We ran the Boltzmann equation for a metal (r2SCAN, scaled by Ziman's formula, with PBEsol's spin-orbit correction) on Re2VTa2 (I4/mmm) (spin-orbit: if heavy) and found that its phonon-limited resistivity at 77 K by Ziman's formula in r2SCAN, with any correction for spin-orbit coupling is 0.74 μΩ cm. We ran the Boltzmann equation for a metal (r2SCAN, scaled by Ziman's formula, with PBEsol's spin-orbit correction) on Os4ZrHf2Sc (I4/mmm) (spin-orbit: if heavy) and found that its phonon-limited resistivity at 77 K by Ziman's formula in r2SCAN, with any correction for spin-orbit coupling is 0.56 μΩ cm. We ran the Boltzmann equation for a metal (r2SCAN, scaled by Ziman's formula, with PBEsol's spin-orbit correction) on Mo3Ta (Imma) (spin-orbit: if heavy) and found that its phonon-limited resistivity at 77 K by Ziman's formula in r2SCAN, with any correction for spin-orbit coupling is 0.64 μΩ cm. When PbSc2C (R-3m) (spin-orbit: if heavy) is calculated with the Boltzmann equation for a metal (r2SCAN, scaled by Ziman's formula, with PBEsol's spin-orbit correction), the phonon-limited resistivity at 77 K by Ziman's formula in r2SCAN, with any correction for spin-orbit coupling is 4.84 μΩ cm. When TlLu2C (R-3m) (spin-orbit: if heavy) is calculated with the Boltzmann equation for a metal (r2SCAN, scaled by Ziman's formula, with PBEsol's spin-orbit correction), the phonon-limited resistivity at 77 K by Ziman's formula in r2SCAN, with any correction for spin-orbit coupling is 6.72 μΩ cm. We ran the Boltzmann equation for a metal (r2SCAN, scaled by Ziman's formula, with PBEsol's spin-orbit correction) on ordered NiSb0.5As0.5 (P-6m2) (spin-orbit: if heavy) and found that its phonon-limited resistivity at 77 K by Ziman's formula in r2SCAN, with any correction for spin-orbit coupling is 2.51 μΩ cm. When Mo2W2Ta5B2 (Cmmm) (spin-orbit: if heavy) is calculated with the Boltzmann equation for a metal (r2SCAN, scaled by Ziman's formula, with PBEsol's spin-orbit correction), the phonon-limited resistivity at 77 K by Ziman's formula in r2SCAN, with any correction for spin-orbit coupling is 1.12 μΩ cm.